Simulation summary

Ti2V13W12 [I4/mmm], close pair by DFT (r2SCAN) → lattice constant a 9.234 Å, lattice constant c 9.267 Å, shortest distance between the two Ti atoms 3.081 Å
Fe2Co2Al7 [C2/m] by HSE03 → density of states within about 0.4 eV of the Fermi level 0.179 states/eV per atom, spin polarisation near the Fermi level 6.95 %, largest spin moment on one atom 2.437 μB
VCoSi [Pnma], (001) slab, 6.8 Å film by DFT (r2SCAN) → calculated band gap 0.0 eV
Y3NiIn5 [P-62m], (10-10) slab, 12.8 Å film by DFT (PBEsol) → density of states within about 0.2 eV of the Fermi level 0.551 states/eV per atom
Mo4AgCuAl10 [Pmmm], neutral O interstitial, 32-atom cell, from the pure elements by DFT (PBEsol) → formation energy -1.7 eV
YPt5Pd2 [Pbam], Zn-on-Pd substitution, 1 in 8 by DFT (PBEsol) → density of states within about 0.4 eV of the Fermi level 0.924 states/eV per atom
Sc5AgSe8 [I-4m2], Al-on-Sc substitution (4-fold site), 1 in 10 by DFT (r2SCAN) → substitution energy 1.9 eV
CuBiSeTe, free-standing 2D crystal by PBEsol+D3 → ionization energy 4.9 eV
HfTiN [P3m1], (11-20) surface, 6.2 Å film by DFT (PBEsol) → density of states within about 0.2 eV of the Fermi level 0.815 states/eV per atom
Pd4In3Al [R3], Cd-on-In substitution, 1 in 12 by DFT (PBEsol) → density of states within about 0.4 eV of the Fermi level 0.346 states/eV per atom
SrAuIn [Pnma], (100) slab, 3.8 Å film by r²SCAN+SOC → work function 3.4 eV
Sc2PdCuAl4 [Amm2] by DFT (PBEsol) → calculated band gap 0.0 eV
Zr3Ag5, (110) surface slab, about 7 Å thick, with Zn for the outermost Ag by DFT (PBEsol) → calculated band gap 0.0 eV
MoO3-II, Bi-on-Mo substitution, 12.5% Bi by r²SCAN+rVV10 → calculated widest gap near the Fermi level 1.204 eV, calculated gap between filled and empty levels 1.204 eV; vs observed: undoped MoO3 (orthorhombic layer structure, Pbnm, Pnma): band gap = 3.05 eV (298 K)
RuAl2 [Fddd], Co substituting for Al, 1 in 16 by DFT (PBEsol) → net spin moment of the cell 2 μB, largest spin moment on one atom 1.347 μB
InGa6AlN8 [F-43m], neutral N vacancy (next to 3 Ga and 1 In), 32-atom cell by DFT (PBEsol) → mean outward shift of the defect site's first shell of neighbours -0.061 Å, largest shift of a host atom 0.417 Å
Ti3Ta2NbRu6 [I4mm], neutral Ru vacancy (site 1 of 3), 24-atom cell by DFT (r2SCAN) → density of states within about 0.4 eV of the Fermi level 0.694 states/eV per atom
Y3PBi2 [P-3m1] by PET-OMAD-S (machine-learned potential) → shear modulus (Hill average) 37.17 GPa, Young's modulus (Hill average) 94.23 GPa, elastic constant C11 112.7 GPa, elastic constant C12 34.16 GPa, elastic constant C13 53.69 GPa, elastic constant C33 99.80 GPa
Hf2VSnS8 [P2/m], free-standing 2D crystal, 1 layer by r²SCAN+D3(BJ) → mean distance to the nearest neighbour 2.458 Å, height between the outermost atoms 3.270 Å, lattice constant a 3.594 Å, lattice constant b 12.33 Å
Ta4V5WC5 [P3m1] by DFT (r2SCAN) → formation energy -0.6 eV/atom
Ta8Ag [C2/m] by DFT (r2SCAN) → volume 18 Å³/atom
Hg2Zn3Te5 [R3m], (11-20) slab, 8.8 Å film by PET-OMAD-S (machine-learned potential) → surface energy 0.2 J/m2
Ta6Mo2W3Co [Immm] by hybrid DFT (HSE06) → calculated band gap 0.0 eV
GaAlSb2 [Pmm2], neutral Al vacancy (site 1 of 3), 24-atom cell, from the pure elements by DFT (r2SCAN) (remark: doubtful) → formation energy 2.7 eV